Cu(CH3C(O)CHC(CH2)O)(P(CH3)3) adsorbed on Cu(111)
functional: r2SCAN+rVV10//rev-vdW-DF2
remark: the same calculation in rev-vdW-DF2 missed its lab check
ΔE$_{f}$ (vs. Cu(s), CH$_{4}$(g), H$_{2}$O(g), PH$_{3}$(g), H$_{2}$(g)): 5.98 eV

normal Si-Si bond near the interface between Si(001) and Si$_{4}$O$_{5}$N$_{2}$, 0.1 Å into the amorphous Si4O5N2 from interface 2, total charge 0, reaction: Si-Si + HF → Si-F + H-Si
functional: HISS + transition-state theory with a kT/h prefactor
remark: one path at one site in one model; not checked against measurements
log10 of the ZPE-corrected reverse rate constant in s⁻¹ at 125 °C: -2.2
log10 of the ZPE-corrected reverse rate constant in s⁻¹ at 400 °C: 4.2

hydroxylated monoclinic HfO$_{2}$(-111) with 2.3×10¹⁴ cm⁻² terminal and 2.3×10¹⁴ cm⁻² bridging OH groups, reaction O-H* + Hf(MeCp)2Me(OMe) → O-Hf(MeCp)Me(OMe)* + MeCpH (first ligand exchange), 1.31 nm² supercell
functional: r2SCAN+rVV10
interatomic distance of the newly created Hf-O bond in the reaction product: 1.90 Å

α-cristobalite SiO$_{2}$(101) surface with 4.9 single silanol groups per nm², C atom (in a molecule with no bond to the surface; bonded to 2 H, C and S) of intact adsorbed HexSH, θ = 0.61 nm⁻²
functional: r2SCAN on r2SCAN+rVV10 geometries
ground-state q$_{Bader}$(C): -0.10 e
QTAIM charge of C in the presence of the core hole, including the hole's charge: -1.04 e
screening electrons gained by the adsorbate with the core hole (Bader count, which overstates charge transfer): 0.06

clean tungsten (110) versus OH-terminated amorphous Ta$_{2}$O$_{5}$ (4.7 OH/nm²), initial uptake of tetrakis(dimethylamido)hafnium after the inhibitor acetylacetone (enol) (100 Pa; a layer with a one-molecule gap in each cell wherever it stays), p$_{precursor}$ = 10 Pa
functional: transition-state theory on optB88-vdW//r2SCAN+rVV10 (no better than guessing on published processes)
remark: r2SCAN+rVV10 missed its lab check on sticking probabilities; first steps on ideal surfaces, not a film's selectivity; one patch of a glass that a learned potential made; the slab has a lower form; this approach missed its lab check on selectivity; uptake on W(110) is rough
log10(R_W(110)/R_Ta$_{2}$O$_{5}$) for uptake at 150 °C: -3.6

amorphous InGaZnO$_{4}$ generated with a cooling rate of 270 K/ps, In atom (bonded to 4 O; to 5 O without the defect; 3.31 Å from the defect) at interstitial H (charge -1; as H on metal; nearest metals Ga at 1.7 Å, In at 2.0 Å, In at 2.7 Å, Ga at 3.1 Å and Ga at 3.1 Å)
functional: LAK on r2SCAN geometries
remark: such values missed their lab check, which had only other elements; a learned potential made the glass; usually not the lowest form at this charge
C_Q(¹¹⁵In): 290 MHz

fluorinated α-Al2O3(0001), with 5.1 terminal F and 5.1 bridging F per nm², etch step *AlF2 + HF(g) → *AlF2-F + H (on 1 O) (HF splitting its H-F bond), cell area 1.37 nm²
functional: rev-vdW-DF2//r2SCAN+rVV10
remark: not checked against measurements
reactant adsorption energy (negative if bound): -0.74 eV

gaseous V(NMe2)3⁺, doublet, cation of: tris(dimethylamido)vanadium
functional: ωB97X-D3(BJ)
shortest centre–ligand V–N bond distance: 1.773 Å
longest V(center)–N(ligand) distance: 1.815 Å
smallest nitrogen–vanadium–nitrogen angle: 111 °
largest nitrogen–vanadium–nitrogen bond angle: 117 °